First-principles data

When Cs2NaSnOF5 in I4mm is calculated with DFT-r2SCAN, the n-type DOS effective mass is 0.57 mₑ, the electron effective density of states (Nc) at 300 K is 1.1e+19 cm^-3, the energy of the next conduction band above the lowest one is 2.85 eV, the effective mass of holes is 2.4 mₑ, the hole density-of-states effective mass is 15 mₑ and the effective density of states in the valence band at 300 K is 1.4e+21 cm^-3.
We ran DFT-r2SCAN on FeY₂Ge₄ in Amm2, No. 38 and found that its elastic tensor component C11 is 165 GPa, its elastic tensor component C12 is 38.9 GPa, its elastic tensor component C13 is 65.5 GPa, its elastic tensor component C22 is 163 GPa, its elastic tensor component C23 is 49.9 GPa and its elastic tensor component C33 is 111 GPa.